Formula & Symmetry & Case & Functional & Remark & Result \\
\hline
WMo2S5Te & P3m1 & -0.5% biaxial strain in the (0001) plane & HISS+SOC & - & calculated band gap E_g 0.3 eV \\
ordered TaSi0.5Ge0.5 & P2/m, no. 10 & - & HSE & - & atomic volume 16 Å³/atom \\
Al3B3As4Sb2 & P3m1, no. 156 & - & HISS+SOC & - & calculated band gap E_g 0.0 eV \\
Be2Cd3STe4 & R3m, no. 160 & - & HSE & - & calculated band gap E_g 1.4 eV \\
L12 PtPd3 & Pm-3m, no. 221 & - & GGA-PBEsol & without LO-TO splitting & highest optical phonon frequency at Γ 224 cm⁻¹ \\
VRhGa & I4mm, no. 107 & - & DFT-LDA & doubtful: it includes the strain energy of another functional's geometry & E_f -0.4 eV per atom \\
CoPt3Ni4 & P4/mmm & - & r²SCAN & - & E_f -0.1 eV per atom \\
Ca2ScNbO6 & Fm-3m & - & r²SCAN & - & average electronic part of the relative permittivity 4.513; static refractive index n(0) averaged over directions 2.124; optical birefringence (extraordinary minus ordinary) 0.000 \\
VW3 & Immm & - & WC & - & average DOS within approximately ±0.2 eV of the Fermi level 0.424 states/eV per atom; mean Fermi speed 6.970 10⁵ m/s; ΔE (vs. Fm-3m phase) 6.24 meV per atom \\
Ta2CoAl3 & R-3m & - & HSE & - & minimum optical phonon frequency ω_min at the Γ point (imaginary modes negative) 112.0 cm⁻¹ \\
ZrMoSiGe & Pmm2, no. 25 & - & HSE & - & average DOS within approximately ±0.2 eV of the Fermi level 0.455 states/eV per atom \\
ZrNb2C & Cmmm, no. 65 & - & GGA-PBEsol & without LO-TO splitting & highest optical phonon frequency at Γ 703 cm⁻¹ \\
1T-HfS2 & P-3m1, no. 164 & under 4 GPa pressure & r2SCAN+D3(BJ) & - & atomic volume 20 Å³/atom \\
B12AsP & R3m & - & GGA-PBEsol & - & polycrystalline transverse sound velocity 7.587 km/s; Θ_D (elastic) 1196 K \\
TaMnIrAl & F-43m, no. 216 & +1.5% [111] uniaxial strain, lateral dimensions fixed & r2SCAN50 & - & calculated band gap E_g 3.5 eV \\
LiAg2In3O6 & C2/m, no. 12 & - & r²SCAN & without LO-TO splitting & highest optical phonon frequency at Γ 628 cm⁻¹ \\